{"compound": "alpha-quartz germanium(IV) oxide", "space_group": "P3121", "system": "Ti interstitial, lowest-energy structure on the migration pathway", "method": "HSE06", "remark": "not checked against measurements", "defect relaxation volume in charge state +2 at EF = E_VBM [Å³]": 16.3, "trace of the relaxation volume tensor for q = +2, EF at the CBM [Å³]": 34.2}
{"compound": "wurtzite GaN", "space_group": "P63mc", "system": "Fe on Ga's site next to S on N's site, in its lowest form at each charge", "method": "DD-r2SCAN", "remark": "not checked against measurements", "V_rel (q = 0) [Å³]": 13.9, "rate of change of formation energy with (001) in-plane biaxial tensile strain at charge 0 [meV/%]": -300, "rate of change of the formation energy with uniaxial-stress tensile strain along [100], q = 0, lowest value over orientations [meV/%]": -109, "maximum ∂E_form/∂ε over orientations, uniaxial tension along [100] with lateral relaxation, charge state 0 [meV/%]": -97}
{"compound": "CuAu-type GaInAs2", "system": "Pt incorporated on the Ga sublattice, ordered alloy, lowest-energy configuration for each charge state", "method": "HSE06", "remark": "not checked against measurements", "defect relaxation volume in charge state -1 at EF = E_VBM [Å³]": -3.6, "trace of the relaxation volume tensor for q = -1, EF at the CBM [Å³]": -20.2, "dΔE_f/dε for (001) in-plane biaxial strain (positive in tension), q = -1, εF = 0 at the VBM [meV/%]": -83, "strain derivative of the defect formation energy, dE_f/dε, for uniaxial tensile stress along [100] (tetragonal cell axes), q = -1, EF at the VBM [meV/%]": -41}
{"compound": "bixbyite diindium trioxide", "system": "W-Zn pair (W_In–Zn_In), energetically preferred configuration in each charge state", "method": "r2SCAN", "remark": "not checked against measurements", "defect relaxation volume in charge state +2 at EF = E_VBM [Å³]": -4.0, "trace of the relaxation volume tensor for q = +2, EF at the CBM [Å³]": 6.8, "minimum dE_f/dε over defect orientations for biaxial tensile strain in the (001) plane, q = +2, EF at the VBM [meV/%]": 10, "(dE_f/dε_∥)_max over orientations, (001) biaxial strain, tension positive, q = +2, EF = E_VBM [meV/%]": 68, "strain derivative of the defect formation energy for uniaxial stress along [110] (tensile strain positive), charge state +2, EF at the VBM, minimum over defect orientations [meV/%]": -13, "max ∂E_form/∂ε for [110] uniaxial stress, tension positive, maximum taken over orientations, charge state q = +2, εF = VBM [meV/%]": 31}
{"compound": "fluorite calcium difluoride", "system": "Au interstitial, lowest-energy structure on the migration pathway", "method": "HSE06", "remark": "not checked against measurements", "defect relaxation volume in charge state +1 at EF = E_VBM [Å³]": 21.4, "trace of the relaxation volume tensor for q = +1, EF at the CBM [Å³]": 33.6}
{"compound": "β-Ga2O3", "space_group": "C2/m", "system": "Fe on Ga's site next to Li on Ga's site, in its lowest form at each charge", "method": "r2SCAN", "remark": "not checked against measurements", "defect relaxation volume in charge state -2 at EF = E_VBM [Å³]": 5.4, "trace of the relaxation volume tensor for q = -2, EF at the CBM [Å³]": -9.0}
{"compound": "tetragonal iridium(IV) oxide", "space_group": "P42/mnm", "system": "bound P–vacancy pair, with the vacancy on the Ir site,, P coordinated by 6 O", "method": "r2SCAN", "remark": "rough, from a coarse k-mesh", "relaxation volume [Å³]": -9.8}
{"compound": "rhombohedral lanthanum aluminium oxide", "system": "F-Mg pair (F_O–Mg_Al), energetically preferred configuration in each charge state", "method": "HSE06", "remark": "rough, as the host's stress is far from linear; not checked against measurements", "V_rel (q = 0) [Å³]": 7.1, "rate of change of formation energy with (001) in-plane biaxial tensile strain at charge 0 [meV/%]": -150, "rate of change of the formation energy with uniaxial-stress tensile strain along [100], q = 0, lowest value over orientations [meV/%]": -39, "maximum ∂E_form/∂ε over orientations, uniaxial tension along [100] with lateral relaxation, charge state 0 [meV/%]": -28}
{"compound": "cubic cadmium(II) telluride", "system": "As-vacancy pair (As_Te–V_Te), energetically preferred configuration in each charge state", "method": "DD-r2SCAN", "remark": "not checked against measurements", "defect relaxation volume in charge state +1 at EF = E_VBM [Å³]": 16.3, "trace of the relaxation volume tensor for q = +1, EF at the CBM [Å³]": 29.7, "minimum dE_f/dε over defect orientations for biaxial tensile strain in the (001) plane, q = +1, EF at the VBM [meV/%]": -29, "(dE_f/dε_∥)_max over orientations, (001) biaxial strain, tension positive, q = +1, EF = E_VBM [meV/%]": -28, "strain derivative of the defect formation energy for uniaxial stress along [110] (tensile strain positive), charge state +1, EF at the VBM, minimum over defect orientations [meV/%]": -16, "max ∂E_form/∂ε for [110] uniaxial stress, tension positive, maximum taken over orientations, charge state q = +1, εF = VBM [meV/%]": -13}
{"compound": "orthorhombic hafnium(IV) oxide", "space_group": "Pca21", "system": "Sr-Ti pair (Sr_Hf–Ti_Hf), energetically preferred configuration in each charge state", "method": "HSE06", "remark": "not checked against measurements", "defect relaxation volume in charge state -2 at EF = E_VBM [Å³]": 11.7, "trace of the relaxation volume tensor for q = -2, EF at the CBM [Å³]": 8.8, "dΔE_f/dε for (001) in-plane biaxial strain (positive in tension), q = -2, εF = 0 at the VBM [meV/%]": -208, "strain coefficient of the formation energy for uniaxial stress along [100], tension positive, charge state q = -2, EF = VBM [meV/%]": -42}
{"compound": "α-quartz silicon(IV) oxide", "system": "N-Li pair (N_O–Li_i), energetically preferred configuration in each charge state", "method": "HSE06", "remark": "not checked against measurements", "defect relaxation volume in charge state +1 at EF = E_VBM [Å³]": 7.8, "trace of the relaxation volume tensor for q = +1, EF at the CBM [Å³]": 24.7}
{"compound": "cubic yttrium sesquioxide", "space_group": "Ia-3", "system": "Ge-N pair (Ge_Y–N_O), energetically preferred configuration in each charge state", "method": "DD-r2SCAN", "remark": "not checked against measurements", "defect relaxation volume in charge state -2 at EF = E_VBM [Å³]": 11.2, "trace of the relaxation volume tensor for q = -2, EF at the CBM [Å³]": 1.9, "minimum dE_f/dε over defect orientations for biaxial tensile strain in the (001) plane, q = -2, EF at the VBM [meV/%]": -121, "(dE_f/dε_∥)_max over orientations, (001) biaxial strain, tension positive, q = -2, EF = E_VBM [meV/%]": -98, "strain derivative of the defect formation energy for uniaxial stress along [110] (tensile strain positive), charge state -2, EF at the VBM, minimum over defect orientations [meV/%]": -71, "max ∂E_form/∂ε for [110] uniaxial stress, tension positive, maximum taken over orientations, charge state q = -2, εF = VBM [meV/%]": -9}
{"compound": "elemental silicon-I", "system": "Pt-Te pair (Pt_Si–Te_Si), energetically preferred configuration in each charge state", "method": "DD-r2SCAN", "remark": "the spin is unsure", "V_rel (q = 0) [Å³]": 11.1, "lower bound over defect orientations of the formation energy change per unit tensile biaxial strain in the (001) plane, defect charge 0 [meV/%]": -179, "(dE_f/dε_∥)_max over orientations, (001) biaxial strain, tension positive, q = 0 [meV/%]": -41, "rate of change of the formation energy with uniaxial-stress tensile strain along [110], q = 0, lowest value over orientations [meV/%]": -111, "maximum ∂E_form/∂ε over orientations, uniaxial tension along [110] with lateral relaxation, charge state 0 [meV/%]": 35}
{"compound": "zinc blende gallium monophosphide", "space_group": "F-43m", "system": "Hf incorporated on the Ga sublattice, energetically preferred configuration in each charge state", "method": "r2SCAN", "remark": "not checked against measurements", "V_rel (q = 0) [Å³]": 11.5, "lower bound over defect orientations of the formation energy change per unit tensile biaxial strain in the (001) plane, defect charge 0 [meV/%]": -83, "(dE_f/dε_∥)_max over orientations, (001) biaxial strain, tension positive, q = 0 [meV/%]": -52, "rate of change of the formation energy with uniaxial-stress tensile strain along [110], q = 0, lowest value over orientations [meV/%]": -41, "maximum ∂E_form/∂ε over orientations, uniaxial tension along [110] with lateral relaxation, charge state 0 [meV/%]": -25}
{"compound": "4H-SiC", "space_group": "P63mc", "system": "vanadium (V, which isn't a vacancy) on Si's site next to interstitial C, in its lowest form at each charge", "method": "HSE06", "remark": "not checked against measurements", "defect relaxation volume in charge state -1 at EF = E_VBM [Å³]": 13.7, "trace of the relaxation volume tensor for q = -1, EF at the CBM [Å³]": 13.3, "dΔE_f/dε for (001) in-plane biaxial strain (positive in tension), q = -1, εF = 0 at the VBM [meV/%]": -156, "strain coefficient of the formation energy for uniaxial stress along [100], tension positive, charge state q = -1, EF = VBM [meV/%]": -62}
{"compound": "diamond (carbon)", "system": "Zr substitutional, energetically preferred configuration in each charge state", "method": "HSE06", "defect relaxation volume in charge state +1 at EF = E_VBM [Å³]": 15.6, "trace of the relaxation volume tensor for q = +1, EF at the CBM [Å³]": 16.4, "minimum dE_f/dε over defect orientations for biaxial tensile strain in the (001) plane, q = +1, EF at the VBM [meV/%]": -827, "(dE_f/dε_∥)_max over orientations, (001) biaxial strain, tension positive, q = +1, EF = E_VBM [meV/%]": -795, "strain derivative of the defect formation energy for uniaxial stress along [110] (tensile strain positive), charge state +1, EF at the VBM, minimum over defect orientations [meV/%]": -574, "max ∂E_form/∂ε for [110] uniaxial stress, tension positive, maximum taken over orientations, charge state q = +1, εF = VBM [meV/%]": -245}
{"compound": "TiSi2", "space_group": "Cmcm", "system": "interstitial S, another low site, S next to 2 Si and 3 Ti, host Si displaced off the lattice sites, 1.13 Å from the nearest ideal Si site", "method": "r2SCAN", "remark": "rough, from a coarse k-mesh", "relaxation volume [Å³]": 26.6}
{"compound": "hexagonal hafnium diboride", "space_group": "P6/mmm", "system": "C interstitial, ground-state configuration, C adjacent to 2 B", "method": "r2SCAN", "remark": "rough, from a coarse k-mesh", "relaxation volume [Å³]": 11.9}
{"compound": "corundum (aluminum(III) oxide)", "system": "C-Si pair (C_O–Si_Al), energetically preferred configuration in each charge state", "method": "r2SCAN", "remark": "not checked against measurements", "V_rel (q = 0) [Å³]": 2.8}
{"compound": "wurtzite aluminium nitride", "space_group": "P63mc", "system": "Zn-vacancy pair (Zn_Al–V_Al), energetically preferred configuration in each charge state", "method": "HSE06", "remark": "the spin is unsure; not checked against measurements", "V_rel (q = 0) [Å³]": 9.9, "rate of change of formation energy with (001) in-plane biaxial tensile strain at charge 0 [meV/%]": -201, "∂E_form/∂ε for [100] uniaxial loading with free lateral relaxation, tensile strain positive, charge 0 [meV/%]": -71}
{"compound": "zinc blende ZnS", "space_group": "F-43m", "system": "Ni incorporated on the Zn sublattice, energetically preferred configuration in each charge state", "method": "DD-r2SCAN", "remark": "not checked against measurements", "defect relaxation volume in charge state -1 at EF = E_VBM [Å³]": -4.5, "trace of the relaxation volume tensor for q = -1, EF at the CBM [Å³]": -14.4, "dΔE_f/dε for (001) in-plane biaxial strain (positive in tension), q = -1, εF = 0 at the VBM [meV/%]": 18, "strain derivative of the defect formation energy for uniaxial stress along [110] (tensile strain positive), charge state -1, EF at the VBM, minimum over defect orientations [meV/%]": 4, "max ∂E_form/∂ε for [110] uniaxial stress, tension positive, maximum taken over orientations, charge state q = -1, εF = VBM [meV/%]": 15}
{"compound": "wurtzite beryllium monoxide", "space_group": "P63mc", "system": "vacancy-vacancy pair (V_Be–V_Be), energetically preferred configuration in each charge state", "method": "DD-r2SCAN", "remark": "not checked against measurements", "V_rel (q = 0) [Å³]": 4.9, "rate of change of formation energy with (001) in-plane biaxial tensile strain at charge 0 [meV/%]": -105, "rate of change of the formation energy with uniaxial-stress tensile strain along [100], q = 0, lowest value over orientations [meV/%]": -78, "maximum ∂E_form/∂ε over orientations, uniaxial tension along [100] with lateral relaxation, charge state 0 [meV/%]": 28}
{"compound": "cubic LuAl2", "space_group": "Fd-3m", "system": "one excess Lu atom, Al-site kick-out, with the displaced Al kept in the cell", "method": "r2SCAN", "Ω_rel (supercell size: 192 sites) [Å³]": 42.0, "distance from the point-defect atom to the closest aluminum atom [Å]": 2.85}
{"compound": "wurtzite zinc monoxide", "system": "Li-Sn pair (Li_Zn–Sn_Zn), energetically preferred configuration in each charge state", "method": "r2SCAN", "remark": "not checked against measurements", "defect relaxation volume in charge state +1 at EF = E_VBM [Å³]": 7.5, "trace of the relaxation volume tensor for q = +1, EF at the CBM [Å³]": 9.2, "dΔE_f/dε for (001) in-plane biaxial strain (positive in tension), q = +1, εF = 0 at the VBM [meV/%]": -163, "strain derivative of the defect formation energy for uniaxial stress along [100] (tensile strain positive), charge state +1, EF at the VBM, minimum over defect orientations [meV/%]": -43, "max ∂E_form/∂ε for [100] uniaxial stress, tension positive, maximum taken over orientations, charge state q = +1, εF = VBM [meV/%]": -42}
{"compound": "orthorhombic iridium monosilicide", "space_group": "Pnma", "system": "Br interstitial, another low-energy site, Br coordinated by 4 Ir and 5 Si, host Si and Ir displaced off the lattice sites, 1.07 Å from the nearest ideal Ir site", "method": "r2SCAN", "remark": "rough, from a coarse k-mesh", "relaxation volume [Å³]": 28.4}
{"compound": "cubic tungsten mononitride", "space_group": "Pm-3m", "system": "bound He–vacancy pair, with the vacancy on the W site,, He coordinated by 4 N", "method": "r2SCAN", "remark": "rough, from a coarse k-mesh", "relaxation volume [Å³]": -0.1}
{"compound": "hexagonal WAl5", "space_group": "P6322", "system": "N-vacancy pair (N_i–V_Al), Al vacancy at the 6g site", "method": "r2SCAN", "remark": "probably only metastable against splitting into two defects", "Ω_rel (supercell size: 216 sites) [Å³]": 2.9, "distance from the point-defect atom to the closest aluminum atom [Å]": 1.82, "offset of the N atom from the centre of the vacant lattice site [Å]": 1.65}
{"compound": "hexagonal tungsten monocarbide", "space_group": "P-6m2", "system": "He diffusing interstitially, highest TS for [001] diffusion, He coordination: 3 C + 6 W", "method": "r2SCAN", "remark": "rough, from a coarse k-mesh", "relaxation volume [Å³]": 4.8}
{"compound": "ZB indium monophosphide", "system": "Se-H pair (Se_P–H_i), energetically preferred configuration in each charge state", "method": "DD-r2SCAN", "V_rel (q = 0) [Å³]": 10.3, "rate of change of formation energy with (001) in-plane biaxial tensile strain at charge 0 [meV/%]": -42, "rate of change of the formation energy with uniaxial-stress tensile strain along [110], q = 0, lowest value over orientations [meV/%]": -21, "maximum ∂E_form/∂ε over orientations, uniaxial tension along [110] with lateral relaxation, charge state 0 [meV/%]": -20}
{"compound": "bixbyite scandium sesquioxide", "system": "N-H pair (N_O–H_i), energetically preferred configuration in each charge state", "method": "DD-r2SCAN", "remark": "not checked against measurements", "V_rel (q = 0) [Å³]": 3.3, "lower bound over defect orientations of the formation energy change per unit tensile biaxial strain in the (001) plane, defect charge 0 [meV/%]": -57, "(dE_f/dε_∥)_max over orientations, (001) biaxial strain, tension positive, q = 0 [meV/%]": -23, "rate of change of the formation energy with uniaxial-stress tensile strain along [110], q = 0, lowest value over orientations [meV/%]": -41, "maximum ∂E_form/∂ε over orientations, uniaxial tension along [110] with lateral relaxation, charge state 0 [meV/%]": 3}
{"compound": "zinc blende SiGe", "system": "Nb incorporated on the Si sublattice, ordered alloy, lowest-energy configuration for each charge state", "method": "r2SCAN", "remark": "not checked against measurements", "defect relaxation volume in charge state +1 at EF = E_VBM [Å³]": 2.5, "trace of the relaxation volume tensor for q = +1, EF at the CBM [Å³]": -0.3, "dΔE_f/dε for (001) in-plane biaxial strain (positive in tension), q = +1, εF = 0 at the VBM [meV/%]": -17, "strain derivative of the defect formation energy for uniaxial stress along [110] (tensile strain positive), charge state +1, EF at the VBM, minimum over defect orientations [meV/%]": -62, "max ∂E_form/∂ε for [110] uniaxial stress, tension positive, maximum taken over orientations, charge state q = +1, εF = VBM [meV/%]": 45}
{"compound": "β-trisilicon tetranitride", "space_group": "P63/m", "system": "Hf-vacancy pair (Hf_Si–V_N), energetically preferred configuration in each charge state", "method": "DD-r2SCAN", "remark": "not checked against measurements", "defect relaxation volume in charge state -1 at EF = E_VBM [Å³]": 8.7, "trace of the relaxation volume tensor for q = -1, EF at the CBM [Å³]": 6.4, "dΔE_f/dε for (001) in-plane biaxial strain (positive in tension), q = -1, εF = 0 at the VBM [meV/%]": -241, "strain derivative of the defect formation energy for uniaxial stress along [100] (tensile strain positive), charge state -1, EF at the VBM, minimum over defect orientations [meV/%]": -130, "max ∂E_form/∂ε for [100] uniaxial stress, tension positive, maximum taken over orientations, charge state q = -1, εF = VBM [meV/%]": -36}